formula  symmetry  case  method  remark  formation energy [eV/atom]  observed
Ba$_2$Ag$_6$In  P$\bar{3}$m1  -  GGA-PBEsol  -  -0.18  -
VSn$_3$Se$_8$  P$\bar{3}$m1  -  vdW-DF-cx  doubtful: it includes the strain energy of another functional's geometry  -0.43  -
CdI2-type SiS$_2$  P$\bar{3}$m1  -  r2SCAN+D3(BJ)  -  -0.74  SiS2 (Ibam): formation enthalpy = -250.6 kJ/mol, or -0.8658 eV/atom (298 K)
Zr$_3$TiO$_8$  P$\bar{4}$3m  -  LAK  -  -3.70  -
Hf$_4$Ru$_5$Zn  P4/mmm  -  PET-MAD-S 1.6 (machine-learned potential)  -  -0.72  -
HgGe$_2$O$_5$  P$\bar{1}$  -  r²SCAN  -  -1.45  -
ZrCoNi  Cmcm  -  MACE-MPA-0 (machine-learned potential)  -  -0.33  -
Sn$_2$NiF$_6$  P$\bar{3}$  in the ferromagnetic phase  rVV10  -  -2.19  -
NbB  Pnma  -  PET-OMat-S (machine-learned potential)  -  -0.76  -
BiTaO$_4$  I4$_1$/amd  -  GGA-PBEsol  -  -2.15  -
MnRu$_3$Ge$_4$  R3  -  GGA-PBEsol  -  -0.27  -
Ge$_5$Si$_3$C$_6$  Cm  -  GGA-PBEsol  -  0.44  -